Calculated properties

ωB97M-V/SMD//B3LYP-D4 run on the aqueous cleavage of the Si-N bond of Si(NH2)3-NHSiH3 (a cluster model of silicon nitride) by water (helped by H2PO4⁻), 3 further explicit waters, etchant at 1 mol/L, associative path (remark: this method missed its lab check) finished: Gibbs energy of the third intermediate relative to the separated reactants (adduct, 25 °C) = -14.8 kJ/mol, Gibbs energy of the fourth transition state relative to the separated reactants (Si-N breaks, 25 °C) = -1.2 kJ/mol, Gibbs energy of the product complex relative to the separated reactants (25 °C) = -15.7 kJ/mol
rev-vdW-DF2 run on cyclic CH(O)CHCHCHCHCH adsorbed on the Ru(101̄5) surface (remark: this method missed its lab check) finished: formation energy (against H2O(g), CH4(g) and H2(g)) = 4.41 eV
HSE06-D3(BJ)//r2SCAN+rVV10 run on a-SiO₂ (1.4 free OH nm⁻²), etch step (*O)3Si(OH) + HF(g) → (*O)2SiF(OH) + *OH (HF breaking the Si-O back bond), four-coordinate Si site, Si-O = 1.62/1.64/1.64/1.66 Å in the initial state, 1.64 Å bond dissociates, 1.45 nm² periodic cell (remark: not checked against measurements; one patch of a glass that a learned potential made; one site of one small amorphous model; the surface is metastable, as it has a lower form) finished: reaction energy (from the separated reactants to the product) = 0.04 eV, reaction energy (from the separated reactants to the product, at the best site found) = -2.21 eV
HSE06 on r2SCAN geometries run on amorphous In-Ga-Zn oxide (In:Ga:Zn = 2:1:1), O atom (neighbours In at 2.17 Å (which has 5 O), In at 2.21 Å (5 O), In at 2.21 Å (5 O), In at 2.25 Å (6 O); 2.99 Å from the defect) at an O vacancy (charge +1; the missing O was bonded to 1 In, 1 Ga and 1 Zn; nearest metals Zn at 1.7 Å, Ga at 2.0 Å, In at 2.2 Å, Ga at 2.8 Å and Zn at 3.5 Å) (remark: not checked against measurements; a learned potential made the glass; it may ionize in a larger cell; this form is never the stable one in HSE06) finished: isotropic ¹⁷O hyperfine coupling = -33.3 MHz, principal ¹⁷O hyperfine value (smallest in size) = -25.5 MHz, principal ¹⁷O hyperfine value (middle in size) = -25.7 MHz, principal ¹⁷O hyperfine value (largest in size) = -48.6 MHz
HSE06 on r2SCAN geometries run on amorphous oxide of Ga and Zn in the atomic ratio 1:5, O atom (bonded to 4 Zn; 2.94 Å from the defect) at an O vacancy holding one H (charge +1; as H on metal; the missing O was bonded to 4 Zn; nearest metals Zn at 1.7 Å, Zn at 2.1 Å, Zn at 2.8 Å, Zn at 3.2 Å and Zn at 3.6 Å) (remark: such values missed their lab check; a learned potential made the glass; includes a lasting rearrangement of the glass) finished: quadrupole coupling C_Q of ¹⁷O = -2.14 MHz
RPBE + harmonic transition-state theory on rescaled r2SCAN geometries and vibrations run on hexagonal Pd2 Si1 in P6̄2m, nitrogen diffusing interstitially, along [001], the fastest diffusion direction (remark: not checked against measurements; one saddle of the network is mostly a move of host atoms, with an assumed prefactor) finished: log10 of the diffusivity in m²/s (100 °C) = -21.0, log10 of the diffusivity in m²/s (400 °C) = -14.7, log10 of the diffusivity in m²/s (800 °C) = -11.8, activation energy of diffusion (Arrhenius slope at 400 °C) = 1.05 eV, log10 of the diffusion prefactor D0 in m²/s (400 °C) = -6.8
LDA run on P42/nmc-phase ZrO₂ with 12.5% Si on the cation sublattice, dopants filling neighbouring cation planes one by one, the planes normal to the c axis of the polar phase, unstrained Zr₂₈Si₄O₆₄ supercell (remark: the same calculation in r2SCAN+rVV10 missed its lab check) finished: mean static permittivity (at fixed strain) = 30.0, lowest principal static permittivity (at fixed strain) = 21.6, middle principal static permittivity (at fixed strain) = 33.7, highest principal static permittivity (at fixed strain) = 34.6
HISS run on bixbyite In₂O₃ in Ia3̄, molybdenum replacing indium, In site type: 6 × O at mean 2.19 Å, spin polarization 1 μB at q = +2 and 2 μB at q = +1, metastable minimum used for q = +2 (remark: such values missed their lab check) finished: vertical emission energy if radiative (electron capture at charge +2) = 0.07 eV, vertical photoionization energy (electron release from charge +1) = 2.16 eV
r2SCAN run on zinc-blende GeSi in F-43m, Ca on Ge's site finished: distance from the Ca atom to its nearest neighbour, Si (charge 0) = 2.74 Å, displacement of the Ca atom from the lattice site (charge 0) = 1.23 Å, distance from the Ca atom to its nearest neighbour, Si (charge -1) = 2.76 Å, displacement of the Ca atom from the lattice site (charge -1) = 1.17 Å, distance from the Ca atom to its nearest neighbour, Si (charge -2) = 2.78 Å, displacement of the Ca atom from the lattice site (charge -2) = 1.14 Å
r2SCAN run on Y,Ta co-doped antipolar orthorhombic Pbca ZrO₂ with 3.12% Y and 3.12% Ta on the cation sites, cell and ions relaxed to zero stress, single Zr₃₀YTaO₆₄ SQS cell (remark: not checked against measurements) finished: energy relative to the polar Pca21 phase = -10.3 meV per formula unit
transition-state theory on optB88-vdW//r2SCAN+rVV10 (no better than guessing on published processes) run on bare TiN(100) vs. amorphous SiO₂ (4.1 OH nm⁻²), initial uptake of bis(cyclopentadienyl)ruthenium after the inhibitor butanethiol (100 Pa; a full layer wherever it stays), precursor supplied at 10 Pa (remark: r2SCAN+rVV10 missed its lab check on sticking probabilities; first steps on ideal surfaces, not a film's selectivity; one patch of a glass that a learned potential made; the slab has a lower form; this approach missed its lab check on selectivity; uptake on TiN(100) is rough) finished: log10 of the uptake rate on TiN(100) over that on SiO2 (150 °C) = -52.9, log10 of the uptake rate on TiN(100) over that on SiO2 (250 °C) = -43.6, log10 of the uptake rate on TiN(100) over that on SiO2 (350 °C) = -37.2
rev-vdW-DF2 with HSE06 band edges run on hafnon (HfSiO₄), interstitial hydrogen, using elemental reference phases for the atomic chemical potentials (remark: a lower state may be missing; not checked against measurements) finished: formation energy with Fermi level in mid gap = 1.05 eV, most stable charge with Fermi level in mid gap = 1 e
B2GP-PLYP-D3(BJ)//ωB97X-D3(BJ) run on gas-phase dissociative electron attachment e⁻ + BH2(NEtMe) → BH(NEtMe)⁻ + H (remark: not checked against measurements) finished: thermochemical threshold energy at 0 K = 4.65 eV
r2SCAN+rVV10 run on Rh(111) with 1.0 O per nm² on its terrace, etch step *Rh + *O → RhO(g) (the Rh is an adatom, and takes O from the terrace), 0.99 nm² cell (remark: not checked against measurements; its electronic state is in doubt; r2SCAN+rVV10's magnetism here may be an artefact) finished: reaction energy (to the adsorbed products, before desorption) = 0.20 eV
HSE06 run on hexagonal BN, interstitial carbon finished: distance from the C atom to its nearest neighbour, N (charge +2) = 1.33 Å, distance from the C atom to its nearest neighbour, N (charge +1) = 1.40 Å, distance from the C atom to its nearest neighbour, N (charge 0) = 1.44 Å, distance from the C atom to its nearest neighbour, B (charge -1) = 1.51 Å, distance from the C atom to its nearest neighbour, B (charge -2) = 1.49 Å
transition-state theory with Eckart tunneling on r2SCAN-D4//ωB97X-D3(BJ) run on gas-phase ligand exchange Rh(acac)(cod) + Zn(C2H5)2 → Rh(C2H5)(cod) + Zn(C2H5)(acac), acac: acetylacetonate, cod: 1,5-cyclooctadiene (remark: not checked against measurements; part of the path wasn't followed, so the barrier may be higher) finished: log10 of the rate constant in cm³ molecule⁻¹ s⁻¹ (100 °C, high-pressure limit) = -17.9, log10 of the rate constant in cm³ molecule⁻¹ s⁻¹ (200 °C, high-pressure limit) = -17.6, log10 of the rate constant in cm³ molecule⁻¹ s⁻¹ (300 °C, high-pressure limit) = -17.4, log10 of the rate constant in cm³ molecule⁻¹ s⁻¹ (400 °C, high-pressure limit) = -17.2
RPBE//rev-vdW-DF2 run on reaction MoCp(CO)2(NO)* → MoCp(CO)(NO)* + CO* on Mo(110) precovered with 11.4 O per nm², slab area 1.75 × 10⁻¹⁴ cm² per cell (remark: the layer rearranges into a higher form than its reference, and a lower one may exist; the layer has a lower arrangement that the search missed; the barrier may be too high, as the path starts above the reactants' lowest state) finished: activation barrier from the adsorbed reactant = 1.28 eV, reverse activation barrier from the separately adsorbed products = 2.08 eV
RPBE//rev-vdW-DF2 run on the reaction CHCHO* → C2H2* + O* on Cu(111) finished: activation barrier from the adsorbed reactant = 1.86 eV
rev-vdW-DF2 run on dissociation of adsorbed BN into adsorbed B and adsorbed N on the Si-terminated (111) surface of C54 TiSi₂ (remark: not checked against measurements; the surface itself rearranges) finished: reaction energy (each species adsorbed separately) = -0.10 eV
r2SCAN ΔSCF on r2SCAN+rVV10 geometries run on bare NiSi(010), in the setting Pnma, whose b is the shortest axis, Cl atom (in CH3Cl2Si; bonded to Si) of reacted SiMeCl3 (split into CH3Cl2Si (on Ni and Si) and Cl (on Si)), coverage 0.89 per nm² (remark: not checked against measurements; the thin slab distorts; the surface is metastable, as it has a lower form; other products may be lower) finished: core-level Cl 2p3/2 binding-energy shift (relative to Cl bonded to Si in gaseous SiMeCl3, after adding the adsorbate-free surface's work function) = -2.06 eV, initial-state part of the Cl 2p3/2 shift (relative to Cl bonded to Si in gaseous SiMeCl3, after adding the adsorbate-free surface's work function) = 0.08 eV, final-state (screening) part of the Cl 2p3/2 shift (relative to Cl bonded to Si in gaseous SiMeCl3, after adding the adsorbate-free surface's work function) = -2.14 eV
B3LYP-D4/C-PCM with no outer waters run on Hf(C₂H₃O₂)(OH)₄(H₂O)⁻ (aq), octahedral, singlet, ligand bound by 1 carboxyl O; ligand, in any protonation state: acetate finished: bond length from Hf to the ligand's carboxyl O = 2.222 Å, shortest bond length from Hf to hydroxide = 2.034 Å, longest bond length from Hf to hydroxide = 2.066 Å, bond length from Hf to water = 2.359 Å
PBEsol run on polar o-phase ZrO₂ with Ge replacing 6.25% of the cations plane by plane, in adjacent cation planes normal to its b axis, 0 GPa, relaxed Zr₃₀Ge₂O₆₄ supercell, single domain, 1-axis on the long axis, 3-axis on the polarization vector as defined from cubic fluorite (remark: not checked against measurements) finished: piezoelectric constant d33 = -3.5 pm/V, piezoelectric constant d31 = -3.1 pm/V, piezoelectric constant d32 = -3.6 pm/V, piezoelectric constant d15 = -6.4 pm/V, piezoelectric constant d24 = 13.3 pm/V, piezoelectric constant d33,f of a clamped film (along c) = -5.49 pm/V
PBE0-D3(BJ) on r2SCAN+rVV10 geometries run on a-InGaZnO₄, reaction In-O + H2O → In-OH + H-O of one molecule with one In-O bond, typical-bond average, N = 3 (remark: barely checked against measurements; a learned potential made the glass; probably about 0.2 eV too low, to judge by coupled cluster on molecules; the search is unsure in glasses with a metal; at some sites the attacked bond doesn't fully break; a higher saddle may lie on the way; at some sites a higher saddle may lie on the way) finished: transition-state energy (relative to the free gas and the empty glass) = 1.31 eV
LAK on r2SCAN geometries run on amorphous oxide of Ga and Zn in the atomic ratio 2:1, Ga atom (neighbours O at 1.81, 1.84, 1.86 and 1.86 Å; nearest metal Zn at 3.12 Å; 4.67 Å from the defect) at an O vacancy (charge +1; the missing O was bonded to 2 Ga and 1 Zn; nearest metals Zn at 1.6 Å, Ga at 1.7 Å, Ga at 3.1 Å, Ga at 3.3 Å and Ga at 3.3 Å) (remark: a learned potential made the glass; this form is never the stable one in HSE06) finished: net s spin on the atom (in its PAW sphere) = 0.002 electrons, net p spin on the atom (in its PAW sphere) = 0.002 electrons, net d spin on the atom (in its PAW sphere) = 0.001 electrons
PBEsol ΔSCF on r2SCAN+rVV10 geometries run on hydroxylated monoclinic ZrO2(-111), with 4.5 bridging OH per nm², N atom (in C9H24HfN3; bonded to 2 C and Hf) of the adsorbed product of the step O-H* + Hf(NEtMe)4 → O-Hf(NEtMe)3* + HNEtMe, coverage 0.75 per nm² (remark: its lab check passed, but had no case like this; the product may have lower forms) finished: core-level N 1s binding energy (from the vacuum level of the adsorbate-free surface, calibrated to one measured line) = 402.28 eV
ωB97M-V//ωB97X-D3(BJ) run on gas-phase reaction NHCl₂⁻ (weakly bound complex) → NHCl⁻ + Cl (remark: not checked against measurements) finished: dissociation energy at 0 K = 3.07 eV
r2SCAN+rVV10 run on Au(111) with adsorbed SiH₄ and no other surface species or termination layer, not dissociated, surface concentration 0.86E14 cm-2 (remark: this method missed its lab check; the real surface's reconstruction is left out) finished: adsorption energy (negative if bound) = -0.33 eV
LC-ωPBE run on oxygen vacancy near the Si₄O₅N₂/Si(001) interface, 4.7 Å into the amorphous Si4O5N2 from interface 1, total charge 0, reaction: among the atoms of Si-Si + a free H atom, a step that forms Si-H (remark: one path at one site in one model; the start was held apart, and is no minimum; not checked against measurements) finished: energy of the initial state relative to the neutral site alone and a free H atom = 0.06 eV
DD-RSH-CAM run on ceria (CeO2) in Fm-3m, Zn on Ce's site finished: zero phonon line (electron capture at charge +1) = 3.21 eV, relaxation energy (electron capture at charge +1) = 1.39 eV, mean phonon energy (electron capture at charge +1) = 93 meV, lower bound on the Huang Rhys factor (electron capture at charge +1) = 15.0, classical barrier to nonradiative capture (electron capture at charge +1) = 0.59 eV, emission peak if radiative (electron capture at charge +1) = 1.82 eV
RPBE run on Σ5 (001) twist grain boundary in L12 Al3Sc (remark: not checked against measurements) finished: grain boundary energy = 0.738 J/m²
r2SCAN-D4/SMD//B3LYP-D4 run on Ge(OH)₃-OSi(OH)₃ + HF₂⁻ reaction (aqueous, Ge-O cleavage, SiGe oxide cluster model), plus 3 explicit H2O, etchant conc. 1 M, proceeding associatively on a path other than the lowest found (remark: this method missed its lab check; the vibrations don't confirm a saddle) finished: Gibbs energy barrier at 25 °C (largest rise from the reactants or any minimum reached first) = 34.6 kJ/mol
r2SCAN-D4//ωB97X-D3(BJ) run on gaseous TiCl3I, name: trichloroiodotitanium finished: vertical ionization energy = 9.93 eV